Computed values

Ag2Al2Te3Se (C2), (110) surface, ending in Ag over Te, from the bulk band edges | r2SCAN+rVV10 | CBM depth below vacuum: 3.72 eV
Cu4In3AlSe8 (P1), (001) surface, ending in Se over In and Se, from the bulk band edges | HSE06 | CBM depth below vacuum: 4.57 eV
InGaO$_3$ II(0001) surface, terminated by half a plane of GaO over O, from the bulk band edges | r²SCAN | CBM depth below vacuum: 4.99 eV
CrTaF$_6$(101) surface (I4/mmm), terminated by 2 F over F, from the bulk band edges | HSE06 | CBM depth below vacuum: 3.30 eV
In3GaO6 (R-3), (21-34) surface, ending in InO over InO2, from the bulk band edges | r²SCAN | CBM depth below vacuum: 4.48 eV
Gd$_3$CuSiS$_7$(10-10) surface (P6$_3$), terminated by S over S and Gd, from the bulk band edges | HSE06 | CBM depth below vacuum: 3.64 eV
2H-silver indium oxide(21-30) surface, terminated by AgO$_2$ over 2 In, from the bulk band edges | HSE06 | CBM depth below vacuum: 4.27 eV
Ag3CuIn4Te8 (P-4), (110) surface, ending in AgCuIn2Te4 over Te, from the bulk band edges | r2SCAN+rVV10 | CBM depth below vacuum: 4.59 eV
Ag$_2$CdGeS$_4$(100) surface (Pna2$_1$), terminated by AgCdS$_2$ over GeS, from the bulk band edges | HSE06 | CBM depth below vacuum: 4.53 eV
Mg$_2$Sn$_2$As$_3$P(001) surface (C2), terminated by half a plane of As over Mg, from the bulk band edges | r2SCAN+rVV10 | CBM depth below vacuum: 3.65 eV
Cd$_3$Te$_2$Se(010) surface (Cc), terminated by Cd$_2$TeSe over Cd$_2$TeSe, from the bulk band edges | HSE06 | CBM depth below vacuum: 4.42 eV
Ca$_3$In$_2$As$_4$(100) surface (Pnnm), terminated by half a plane of Ca over In, from the bulk band edges | r2SCAN+rVV10 | CBM depth below vacuum: 2.96 eV
Ba$_2$ZnTeO$_6$(111) surface (Fm-3m), terminated by half a plane of Zn over BaO$_3$, from the bulk band edges | r²SCAN | CBM depth below vacuum: 3.47 eV
Ba$_3$Lu$_4$O$_9$(10-11) surface (R3), terminated by 2 O over Ba, from the bulk band edges | r²SCAN | CBM depth below vacuum: 1.54 eV
Ba$_2$MgBi$_2$(100) surface (Cmc2$_1$), terminated by Ba$_2$MgBi$_2$ over Ba$_2$MgBi$_2$, from the bulk band edges | HSE06 | CBM depth below vacuum: 2.79 eV
Sr$_2$Ca$_3$Sb$_4$(010) surface (P2$_1$/c), terminated by Sr over Ca, from the bulk band edges | HSE06 | CBM depth below vacuum: 2.35 eV